DFT results

## KRe2O4F7 in P2/c
r2SCAN+rVV10 shifted to the HSE06 gap results
onset of direct absorption at 1 per μm: 5.34 eV
theoretical onset above band gap: 0.53 eV
onset of direct absorption at 10 per μm: 5.88 eV
direct absorption at 589 nm: 0.00 per μm
efficiency of an ideal solar cell 0.5 μm thick by direct absorption: 0.0 %